r2SCAN meta-GGA predicts that Pb substituting for Ge (next to 1 S) in SnGe3S2Te2 (space group Pm) (1 in 12) has a calculated max. energy gap near EF of 0.273 eV and a calculated electronic gap between occupied and empty levels of 0.273 eV. r²SCAN+D3(BJ) predicts that a Br substitutional on Se (site 2 of 4) in InGaSe₂ (space group P6̄m2) (1 in 24) (remark: doubtful) has a calculated max. energy gap near EF of 0.650 eV. HSEsol gives a neutral F interstitial in Mg5MnS6 (space group C2/m) (36-atom cell) a calculated max. energy gap near EF of 1.691 eV, a calculated electronic gap between occupied and empty levels of 1.128 eV, a net magnetic moment of the simulation cell (spin only) of 14 μB and a highest spin magnetic moment among all atomic sites of 4.549 μB. HSE06 hybrid DFT gives a N substitutional on O (site 2 of 3) in CaMg₃O₄ (space group Pmmm) (1 in 16) a calculated max. energy gap near EF of 2.783 eV, a calculated electronic gap between occupied and empty levels of 2.405 eV, a net magnetic moment of the simulation cell (spin only) of 1 μB and a highest spin magnetic moment among all atomic sites of 0.700 μB. r2SCAN meta-GGA gives iron trigallide (FeGa₃) (space group P4₂/mnm) a calculated max. energy gap near EF of 0.613 eV and a calculated electronic gap between occupied and empty levels of 0.613 eV. r²SCAN+D4 gives CaCdI4 (space group C2/m) a calculated max. energy gap near EF of 2.843 eV and a calculated electronic gap between occupied and empty levels of 2.843 eV. HSE06 hybrid DFT predicts that AgInGeS₄ (space group I4̄) has a calculated max. energy gap near EF of 2.705 eV and a calculated electronic gap between occupied and empty levels of 2.705 eV. r2SCAN meta-GGA gives a Cl substitutional on S (next to 3 Cd and 3 Pb) in Pb₃CdS₂Se₂ (space group R3m) (1 in 8) a calculated max. energy gap near EF of 0.847 eV and a calculated electronic gap between occupied and empty levels of 0.000 eV. HSE03 gives W2S3Se (space group P3m1) a calculated max. energy gap near EF of 1.240 eV and a calculated electronic gap between occupied and empty levels of 1.240 eV. HSE06 hybrid DFT gives Si substituting for O (6-fold site) in Ba3SrNb2O9 (space group P-3m1) (1 in 18) (remark: doubtful) a calculated max. energy gap near EF of 1.101 eV, a net magnetic moment of the simulation cell (spin only) of 0.500 μB and a highest spin magnetic moment among all atomic sites of 0.164 μB. HSE06 hybrid DFT predicts that a Sb substitutional on Te in MgCdZn₂Te₄ (space group I4̄2m) (1 in 16) has a calculated max. energy gap near EF of 1.705 eV and a calculated electronic gap between occupied and empty levels of 0.000 eV. r2SCAN meta-GGA predicts that a neutral O vacancy (next to 1 Cd and 5 Zn) in CdZn₅O₆ (space group C2/m) (24-atom cell) has a calculated max. energy gap near EF of 1.026 eV and a calculated electronic gap between occupied and empty levels of 1.026 eV.